DFT results

Q: What does DFT-r2SCAN give for ErNiRu (space group Imma)?
A: The volume per atom is 16 Å³ per atom.

Q: What does DFT-r2SCAN give for CaN2 (space group I4/mmm)?
A: The magnetization M is 0.0 μ_B/atom.

Q: What does G0W0 from r2SCAN give for LiNbO2 (space group P63/mmc)?
A: The offset of the lowest direct bandgap above the fundamental bandgap in one-shot GW before excitonic corrections is 0.00 eV.

Q: What does DFT-r2SCAN give for La3In5TaO14 (space group P321)?
A: The crystal density is 6.63 g cm⁻³, the signed distance to the hull of all other phases (positive above) is 183 meV/atom, the cohesive energy E_c is 5.59 eV per atom and the total density of states (TDOS) at E_F is 0.04 per eV per atom.

Task: estimate the DFT-HSE06 result for MgI2·2H2O (space group C2/m).
Answer: calculated lowest direct bandgap 4.98 eV

Q: What does DFT-r2SCAN give for the FeNiPt6(113) surface (space group P4/mmm)?
A: The vacuum work function is 5.0 eV.

Q: What does DFT-r2SCAN give for the Mn4Co3(10-11) surface (space group R-3)?
A: The surface energy is 2.5 J/m².

Task: estimate the anisotropic Eliashberg theory in r2SCAN result for TiTaRu2 (space group Fm-3m).
Answer: anisotropic Migdal–Eliashberg critical temperature T_c calculated with r²SCAN 7.6 K